{"formula": "perovskite SrHfO3 with 1 In for Hf and 1 Nb for Hf in 8 formula units", "case": "lowest arrangement found, stress-free, space group P-1, pseudocubic axes a ≤ b ≤ c, single domain at 0 K and fixed strain", "xc": "LDA", "remark": "the same calculation in r2SCAN+rVV10 missed its lab check", "avg. static dielectric constant κ": 31.2, "static dielectric constant along a": 34.5, "static dielectric constant along b": 32.2, "static dielectric constant along c": 26.7}
{"formula": "amorphous 3:2:1 indium-gallium-zinc oxide", "case": "O atom (bonded to 2 In and 2 Ga; 2.36 Å from the defect) at interstitial H (charge +1; as a hydroxyl; nearest metals Ga at 2.4 Å, In at 2.6 Å, Ga at 2.7 Å, Ga at 2.7 Å and In at 3.2 Å)", "xc": "r2SCAN", "remark": "not checked against measurements; a learned potential made the glass; without the cell's charged background, about 0.2 eV higher per unit of positive charge; with the core hole its sign may differ", "initial-state O 1s core-level binding energy shift relative to the O average in the defect-free film [eV]": -0.10, "ΔEB(O 1s, initial state) with respect to the same site in the defect-free cell [eV]": 0.08}
{"formula": "the aqueous cleavage of the Si-N bond of SiF3-N(SiH3)2 (a cluster model of silicon nitride) by HF2⁻", "case": "4 further explicit waters, etchant at 1 mol/L, associative path", "xc": "ωB97M-V/SMD//B3LYP-D4", "remark": "this method missed its lab check", "G_rel of the 3rd intermediate (adduct, T = 25 °C, zero at isolated reactants) [kJ/mol]": -66.7, "Gibbs free energy of the fourth transition state (Si-N bond cleavage) relative to the separated reactants at 25 °C [kJ/mol]": -59.6, "Gibbs free energy of the product complex relative to the separated reactants at 25 °C [kJ/mol]": -79.8}
{"formula": "the gas-phase dissociation SeH(NiPr2) → Se(NiPr2) + H", "xc": "CCSD(T)//ωB97X-D3(BJ)", "remark": "not checked against measurements", "bond dissociation energy at 0 K [eV]": 2.61}
{"formula": "amorphous 2:1:1 indium-gallium-zinc oxide", "case": "In atom (bonded to 5 O; 3.77 Å from the defect) at an O vacancy holding one H (charge +1; as H on metal; the missing O was bonded to 1 In, 2 Ga and 1 Zn; nearest metals Ga at 1.8 Å, Zn at 1.8 Å, In at 2.2 Å, Ga at 2.9 Å and In at 3.7 Å)", "xc": "r2SCAN", "remark": "not checked against measurements; a learned potential made the glass; without the cell's charged background, about 0.2 eV higher per unit of positive charge; with the core hole its sign may differ", "initial-state In 1s core-level binding energy shift relative to the In average in the defect-free film [eV]": 0.02, "ΔEB(In 1s, initial state) with respect to the same site in the defect-free cell [eV]": -0.20}
{"formula": "interstitial H in amorphous In-Hf-O with an In/Hf atomic ratio of 5/1", "case": "155-atom supercell, sample 2", "xc": "DD-PBE0 + transition-state theory with r2SCAN prefactors", "remark": "a learned potential made the glass; the activation energy is too high, to judge by measurements on In-Ga-Zn oxides", "Arrhenius Ea of defect diffusivity D, charge +1, 100–400 °C [eV]": 1.12, "log10 of the Arrhenius prefactor of the diffusivity in cm²/s for charge +1 between 100 and 400 °C": -1.4}
{"formula": "single Zr adatom at a type-A step edge (square microfacet) of Ti(0001)", "xc": "transition-state theory on RPBE with PBEsol's prefactor", "remark": "the same calculation in r2SCAN+rVV10 missed its lab check on barriers", "single-path rate of adatom descent at the step via the hopping mechanism at 25 °C [s⁻¹]": 3.7e-12, "single-path rate of adatom descent at the step via the hopping mechanism at 100 °C [s⁻¹]": 2e-07, "single-path rate of adatom descent at the step via the hopping mechanism at 250 °C [s⁻¹]": 0.051, "single-path rate of adatom descent at the step via the hopping mechanism at 400 °C [s⁻¹]": 51}
{"formula": "C2H6/D0_23-ZrAl3(110) (Al-terminated)", "xc": "detailed balance with unit sticking on r2SCAN+rVV10//rev-vdW-DF2", "remark": "the same calculation in rev-vdW-DF2 missed its lab check on binding energies", "log10 k_des(200 °C) in s⁻¹": 11.8, "log10 k_des(300 °C) in s⁻¹": 12.0, "log10 k_des(400 °C) in s⁻¹": 12.1}